Simulation summary

diamond cubic Si [Fd-3m], interstitial H, charge +1, D3d symmetry, atom: the defect's H, with 2 Si as neighbours
functional: r2SCAN
highest single-atom vibrational wavenumber with all other atoms frozen: 2106 cm^-1
single-atom vibrational frequency along the axis of intermediate stiffness with all other atoms frozen: 302 cm^-1
Einstein wavenumber along the softest principal axis (all other atoms fixed): 299 cm^-1

sapphire (aluminium oxide), complex formed by C substituting for O and Ga substituting for Al, charge +2, C1 symmetry, atom: the defect's C, with 2 O, 1 Ga and 2 Al as neighbours
functional: r2SCAN
highest single-atom vibrational wavenumber with all other atoms frozen: 863 cm^-1
single-atom vibrational frequency along the axis of intermediate stiffness with all other atoms frozen: 727 cm^-1
Einstein wavenumber along the softest principal axis (all other atoms fixed): 621 cm^-1

monoclinic zirconium oxide [P2_1/c, monoclinic], complex formed by a F interstitial and a H interstitial, charge +1, C1 symmetry, atom: the defect's F, with 6 O and 3 Zr as neighbours
functional: r2SCAN
highest single-atom vibrational wavenumber with all other atoms frozen: 375 cm^-1
single-atom vibrational frequency along the axis of intermediate stiffness with all other atoms frozen: 358 cm^-1
Einstein wavenumber along the softest principal axis (all other atoms fixed): 224 cm^-1

α-quartz silicon(IV) oxide, complex formed by C substituting for O and a F interstitial, charge -1, C1 symmetry, atom: the defect's C, with 1 F and 2 Si as neighbours
functional: r2SCAN
highest single-atom vibrational wavenumber with all other atoms frozen: 1113 cm^-1
single-atom vibrational frequency along the axis of intermediate stiffness with all other atoms frozen: 813 cm^-1
Einstein wavenumber along the softest principal axis (all other atoms fixed): 308 cm^-1

gallium mononitride (GaN), complex formed by O substituting for N and a H interstitial, charge 0, Cs symmetry, atom: the defect's H, with 3 Ga as neighbours
functional: r2SCAN
highest single-atom vibrational wavenumber with all other atoms frozen: 1785 cm^-1
single-atom vibrational frequency along the axis of intermediate stiffness with all other atoms frozen: 1261 cm^-1
Einstein wavenumber along the softest principal axis (all other atoms fixed): 1091 cm^-1

β-Si3N4 [P63/m], B on Si's site next to P on Si's site, charge 0, C1 symmetry, atom: the defect's P, with 4 N as neighbours
functional: r2SCAN
highest single-atom vibrational wavenumber with all other atoms frozen: 659 cm^-1
single-atom vibrational frequency along the axis of intermediate stiffness with all other atoms frozen: 602 cm^-1
Einstein wavenumber along the softest principal axis (all other atoms fixed): 593 cm^-1

4H-SiC [P63mc], F on C's site next to Si on C's site, 4H polytype, charge +3, C1 symmetry, atom: the defect's F, with 2 Si as neighbours
functional: HSE06 at r²SCAN's lattice
remark: the structure may be metastable in r2SCAN
highest single-atom vibrational wavenumber with all other atoms frozen: 361 cm^-1

monoclinic HfO2 [P21/c], Zr on Hf's site next to interstitial N, charge -1, at a 3-fold site of O, C1 symmetry, atom: the defect's N, with 1 O, 2 Hf and 1 Zr as neighbours
functional: r2SCAN
highest single-atom vibrational wavenumber with all other atoms frozen: 674 cm^-1
single-atom vibrational frequency along the axis of intermediate stiffness with all other atoms frozen: 623 cm^-1
Einstein wavenumber along the softest principal axis (all other atoms fixed): 468 cm^-1

2H-molybdenum(IV) sulfide, complex formed by N substituting for S and a H interstitial, 2H polytype, at the measured lattice, charge 0, C3v symmetry, atom: the defect's H, with 1 N as neighbours
functional: r2SCAN
highest single-atom vibrational wavenumber with all other atoms frozen: 3334 cm^-1
single-atom vibrational frequency along the axis of intermediate stiffness with all other atoms frozen: 850 cm^-1
Einstein wavenumber along the softest principal axis (all other atoms fixed): 848 cm^-1

disilicon dinitride oxide (Si2N2O) [Cmc2_1, orthorhombic], O on the N site, charge +1, C1 symmetry, atom: the defect's O, with 3 Si as neighbours
functional: PBEsol at r²SCAN's lattice
highest single-atom vibrational wavenumber with all other atoms frozen: 643 cm^-1

indium gallium zinc oxide (InGaZnO4) [P2/m, monoclinic], N substituting for O, Ga and Zn ordered in rows, charge 0, Cs symmetry, atom: the defect's N, with 2 Ga and 1 Zn as neighbours
functional: HSE06 at r²SCAN's lattice
highest single-atom vibrational wavenumber with all other atoms frozen: 641 cm^-1

monoclinic gallia, complex formed by S substituting for O and a H interstitial, charge +1, at a 3-fold site of O, C1 symmetry, atom: the defect's H, with 1 O as neighbours
functional: r2SCAN
remark: the structure may be metastable in r2SCAN
highest single-atom vibrational wavenumber with all other atoms frozen: 3354 cm^-1
single-atom vibrational frequency along the axis of intermediate stiffness with all other atoms frozen: 976 cm^-1
Einstein wavenumber along the softest principal axis (all other atoms fixed): 644 cm^-1

ordered Hf0.5Zr0.5O2 [Pc, monoclinic], complex formed by C substituting for O and a H interstitial, polar orthorhombic phase, Hf and Zr in alternate (001) planes, charge +1, at a 3-fold site of O, C1 symmetry, atom: the defect's H, with 1 C and 1 Hf as neighbours
functional: r2SCAN
remark: the structure may be metastable in r2SCAN
highest single-atom vibrational wavenumber with all other atoms frozen: 2946 cm^-1
single-atom vibrational frequency along the axis of intermediate stiffness with all other atoms frozen: 1192 cm^-1
Einstein wavenumber along the softest principal axis (all other atoms fixed): 828 cm^-1